substitutional nitrogen (N_O) near the interface in an amorphous Al2O3-on-InGa3Zn2O8 stack, both layers amorphous, at a depth of 6.3 Å in amorphous InGa3Zn2O8 from interface 1, with 1 Ga, 2 In and 1 Zn nearest neighbors by DFT-HSE06 (remark: one site in one model; one charge is only metastable; the glass itself may hold the carrier; includes a wider rearrangement of the stack; not converged with the cell's size; an unsure charge correction; its depth differs with its charge; this method missed its lab check) => trap energy ET − EV for the +3/+2 transition, with respect to the a-InGa3Zn2O8 valence band 3.08 eV, E_CBM(a-InGa3Zn2O8) − ε(+3/+2) -0.22 eV, trap energy ET − EV for the +3/+2 transition, with respect to the a-Al2O3 valence band 2.86 eV, E_CBM(a-Al2O3) − ε(+3/+2) 2.58 eV